When HgCdCl2 (R-3m) is calculated with r2SCAN+rVV10, the E_form is -0.99 eV per atom.

We ran r2SCAN+rVV10 on BaIrGeBi (P4/nmm) and found that its E_form is -0.65 eV per atom.

We ran DFT-r2SCAN on Sc2FeCu (Fm-3m) and found that its E_form is -0.05 eV per atom.

We ran DFT-r2SCAN on TlAlF4 (thallium tetrafluoroaluminate) (P4/mmm) and found that its E_form is -3.26 eV per atom.

We ran DFT-r2SCAN on PdPt14Sn (Amm2) and found that its E_form is -0.07 eV per atom.

We ran r2SCAN+rVV10 on RbTlTcCl6 (P-31c) and found that its E_form is -1.39 eV per atom.

When NbV2Sn (P4/mmm) is calculated with DFT-r2SCAN, the E_form is -0.14 eV per atom.

We ran DFT-r2SCAN on NiPd8Au2 (P-1) and found that its E_form is -0.03 eV per atom.

When SrCeI4 (C2/c) is calculated with r2SCAN+U, the E_form is -1.79 eV per atom.

When Ca3PtGa3Si2 (P-62m) is calculated with DFT-r2SCAN, the E_form is -0.67 eV per atom.

When VSbS3 (Pnma) is calculated with r2SCAN+rVV10, the E_form is -0.80 eV per atom.

We ran DFT-r2SCAN on AmIrIn (P-62m) and found that its E_form is -0.59 eV per atom.

When Zr2Zn3Sn (Fmmm) is calculated with DFT-r2SCAN, the E_form is -0.40 eV per atom.

When FrTbCdSe3 (Cmcm) is calculated with r2SCAN+rVV10, the E_form is -1.59 eV per atom.

When GdY2Mg3ZnTl2 (Amm2) is calculated with DFT-r2SCAN, the E_form is -0.41 eV per atom.

We ran DFT-r2SCAN on CaNi2Ge (P63/mmc) and found that its E_form is -0.45 eV per atom.

When Ti8RhPd3 (P4/mmm) is calculated with DFT-r2SCAN, the E_form is -0.50 eV per atom.

When Y6Sb5Se (C2/m) is calculated with r2SCAN+rVV10, the E_form is -1.53 eV per atom.

We ran r2SCAN+rVV10 on Rb2SrPaS4 (P2/m) and found that its E_form is -1.95 eV per atom.

We ran DFT-r2SCAN on WMnRh2 (I4/mmm) and found that its E_form is -0.24 eV per atom.

We ran DFT-r2SCAN on MgRh5 (Cmmm) and found that its E_form is -0.12 eV per atom.

When Y4Rh3Ag (P4/mmm) is calculated with DFT-r2SCAN, the E_form is -0.74 eV per atom.

We ran r2SCAN+rVV10 on La4PtAsTe2 (P2/m) and found that its E_form is -1.67 eV per atom.

When Cs3SbO4 (Pnma) is calculated with r2SCAN+rVV10, the E_form is -1.77 eV per atom.